crystal & space group & case & method & remark & result & experiment \\
\hline
Fe$_3$Pt$_4$In & Pmmm & - & HSE06 & - & magnetic moment per atom 1.36 μB/atom & - \\
MgTe$_2$O$_5$ & C2/c & - & r2SCAN & - & electron band mass 0.62 m_0 & - \\
CdAl$_4$Sb$_4$Se & R3m & -1.2% [11$\bar{2}$0] uniaxial strain & HSE06 & - & volume per atom 29.1 Å³ per atom & - \\
Mg$_2$SnSiN$_4$ & I$\bar{4}$2m & - & EV93 & - & theoretical energy gap 1.71 eV & - \\
quartz-type germanium oxide & - & -3% [0001] uniaxial strain & AM05 & doubtful & directional harmonic mean hole mass ⟨1/m$_h$*⟩⁻¹ 4.073 m_0 & - \\
PtCo$_4$Ni$_3$ & Pmm2 & -1% isotropic strain within the (010) plane & r2SCAN & - & electronic density of states near the Fermi level (within about 0.2 eV) 0.893 states/eV per atom; spin polarization near the Fermi level -69.04 %; largest local spin magnetic moment μ$_{spin}$ 1.964 Bohr magnetons & - \\
In$_5$GaP$_6$ & P3m1 & under biaxial strain of +2% in the (0001) plane, other dimensions fixed & r2SCAN & - & strain-induced change in total energy 9.582 meV/atom; half-trace of the in-plane stress tensor (compression negative) 3.057 GPa & - \\
TiNb$_3$S$_8$ & P$\bar{3}$m1 & -2% isotropic strain within the (0001) plane & rev-vdW-DF2 & - & theoretical energy gap 0.00 eV & - \\
WNi$_2$Zn$_3$ & P4/mmm & - & r2SCAN-L & - & theoretical energy gap 0.00 eV & - \\
Pb$_2$CdSeTe$_2$ & I4/mmm & - & PET-OMat-S (machine-learned potential) & - & lowest q = 0 optical phonon frequency ν$_{opt}$ (minus sign if imaginary) -76.00 cm-1 & - \\
triberyllium dinitride (Be$_3$N$_2$) & P6$_3$/mmc & +1.5% isotropic strain within the (0001) plane & HSE06+BSE & - & binding energy E$_b$ of the lowest-energy direct exciton 0.324 eV; lowest bright exciton energy 5.661 eV; 589 nm refractive index with excitonic contributions included 2.227 & - \\
In$_4$Al$_3$P$_4$As$_3$ & R3m & - & HSE06 & - & theoretical energy gap 1.57 eV & - \\
chlorine(V) fluoride (ClF$_5$) & Cmc2$_1$ & - & OFR2 & - & theoretical energy gap 4.03 eV & - \\
ScAg$_2$O$_4$ & I4$_1$/a & constrained to the ScCu$_2$O$_4$ lattice & PBEsol & doubtful: a missing or small moment may come from starting with too little spin, or none & electronic density of states near the Fermi level (within about 0.4 eV) 0.448 states/eV per atom & - \\
W$_2$CoPtSi$_2$ & R$\bar{3}$m & - & PBEsol & - & electronic density of states near the Fermi level (within about 0.2 eV) 0.792 states/eV per atom & - \\
Ga2SeTe2 & R-3m & - & LDA & - & electronic density of states near the Fermi level (within about 0.2 eV) 0.403 states/eV per atom; Hill-averaged shear modulus G$_H$ 14.55 GPa; Young's modulus E in the Hill approximation 39.75 GPa; elastic tensor component C$_{11}$ 85.59 GPa; elastic tensor component C$_{12}$ 42.34 GPa; elastic tensor component C$_{13}$ 39.71 GPa & - \\
Cu$_2$CdHfSe$_4$ & Aem2 & - & HSE06 & doubtful: it includes the strain energy of another functional's geometry & ΔE relative to the I$\bar{4}$2m configuration 84.41 meV/atom & - \\
In$_4$NAs$_3$ & Pmm2 & +0.75% isotropic strain within the (001) plane & SevenNet-0 (machine-learned potential) & - & volume per atom 26.1 Å³ per atom & - \\
SiGe2P4 & P21/m & - & r2SCAN & - & theoretical energy gap 0.00 eV & - \\
PbSnTe2 & Amm2 & - & r2SCAN+rVV10 & - & D$_{calc}$ 7.358 g/cm3; mean nearest-neighbour distance 2.964 Å; unit cell dimension a 4.613 Å; unit-cell parameter b 4.531 Å; c lattice constant 12.55 Å; mean distance d$_{avg}$ of the 5 nearest atoms from the Sn site 3.163 Å & - \\
TiAl2 & Cmmm & - & PBEsol+DMFT & - & largest persistent d-electron local moment in the paramagnet 0.121 Bohr magnetons; largest instantaneous d-shell moment m$_{inst}$ 1.651 Bohr magnetons; ratio of the quasiparticle effective mass to the band mass 1.157 & - \\
C$_{10}$H$_{16}$N$_2$S$_2$ & P$\bar{1}$ & at a pressure of 1 GPa & r2SCAN+D3(BJ) & - & directional harmonic mean hole mass ⟨1/m$_h$*⟩⁻¹ 1.600 m_0 & - \\
PdNi$_2$InSb & P3m1 & +2% isotropic strain within the (0001) plane & HSE06 & - & theoretical energy gap 0.00 eV & - \\
GeF4 & I-43m & at 2 GPa & CHGNet 0.3.0+D3(BJ) (machine-learned potential) & - & volume per atom 14.3 Å³ per atom & - \\
niobium(V) fluoride (NbF$_5$) & P4/n & - & optB88-vdW & - & electron band mass 2.98 m_0 & - \\
hexagonal trinickel nitride & - & -0.5% [1$\bar{1}$00] uniaxial strain & r2SCAN & - & mean ε$_{trans}$ 0.181 % & - \\
RhAl$_3$ & P6$_3$/mmc & - & r2SCAN & - & volume per atom 15.2 Å³ per atom & - \\
LuWO$_4$ & I4$_1$/a & - & PBEsol & - & theoretical energy gap 0.00 eV & - \\
FeCo4Ga3 & R-3m & - & MACE-MPA-0 (machine-learned potential) & - & volume per atom 11.9 Å³ per atom & - \\
hafnium trisulphide (HfS$_3$) & Cmcm & +2% isotropic strain within the (010) plane & N12-SX & - & theoretical energy gap 1.97 eV & unstrained HfS3 (ZrSe3 type, P21/m): optical gap 1.95 eV (diffuse reflectance spectroscopy) \\
CrMg$_6$ & Fm$\bar{3}$m & - & r2SCAN+SOC & not the ground state & electronic density of states near the Fermi level (within about 0.2 eV) 0.377 states/eV per atom; largest local spin magnetic moment μ$_{spin}$ 3.920 Bohr magnetons; largest single-atom μ$_{orb}$ (magnitude) 0.012 Bohr magnetons & - \\
manganese monoboride (MnB) & Cmcm & under biaxial strain of +3% in the (001) plane, other dimensions fixed & LDA & - & electronic density of states near the Fermi level (within about 0.2 eV) 0.704 states/eV per atom; ⟨v$_F$⟩ 2.503 10⁵ m/s; spin polarization near the Fermi level 21.28 %; largest local spin magnetic moment μ$_{spin}$ 1.699 Bohr magnetons & - \\